{"formula": "Cu", "sg": "Fm-3m", "case": "Ni-P pair (Ni on Cu's site and P on Cu's site), 108-site supercell, 4.39 Å apart, on lattice sites 4.37 Å apart, sharing 2 host neighbours", "xc": "r²SCAN", "minimum P-Cu distance [Å]": 2.52, "off-centre shift of phosphorus relative to its lattice site [Å]": 0.01}